{"formula": "cubic OsSe2 (osmium diselenide)", "sg": "Pa-3, No. 205", "xc": "HSE", "theoretical energy band gap [eV]": 0.52}
{"formula": "triclinic KGe2VCl8", "sg": "P-1, No. 2", "xc": "r²SCAN+U+rVV10", "theoretical energy band gap [eV]": 1.11}
{"formula": "RhGeS3", "sg": "P21/m", "xc": "HSE", "theoretical energy band gap [eV]": 0.00}
{"formula": "triclinic CoNb2S6", "sg": "P-1, No. 2", "xc": "HSE", "theoretical energy band gap [eV]": 0.26}
{"formula": "triclinic Eu4NiTi3O12", "sg": "P-1, No. 2", "xc": "HSE", "theoretical energy band gap [eV]": 0.14}
{"formula": "rhombohedral CdMn3I8", "sg": "R-3m, No. 166", "xc": "HSE", "theoretical energy band gap [eV]": 2.68}
{"formula": "pyrargyrite (Ag3SbS3)", "sg": "R3c", "xc": "HSE", "theoretical energy band gap [eV]": 1.65, "lab value": "band gap 1.8 eV (pyrargyrite)"}
{"formula": "rhombohedral Ti3TaFe8", "sg": "R3m, No. 160", "xc": "r²SCAN", "theoretical energy band gap [eV]": 0.00}
{"formula": "γ′-vanadium pentoxide", "xc": "HSE", "theoretical energy band gap [eV]": 3.05, "lab value": "V2O5 (Pmmn): band gap 2.17 eV (n-type, bulk oxide)"}
{"formula": "C4H8N10O2", "sg": "P-1", "xc": "HSE", "theoretical energy band gap [eV]": 3.11}
{"formula": "triclinic C22H22N4NiO4", "sg": "P-1, No. 2", "xc": "HSE", "theoretical energy band gap [eV]": 2.96}
{"formula": "MnBPO4(OH)2", "sg": "P3221", "xc": "HSE", "theoretical energy band gap [eV]": 5.86}